- Ir<sub>2</sub>La<sub>3</sub>Rh<sub>2</sub>Zr (P4mm): vdW-DF-C09 (remark: doubtful: it includes the strain energy of another functional's geometry) ΔH<sub>f</sub> -0.59 eV/atom
- cubic BZO: DFT-PBEsol ΔH<sub>f</sub> -3.38 eV/atom; vs measured: formation enthalpy -1769 kJ/mol (cubic, 298 K)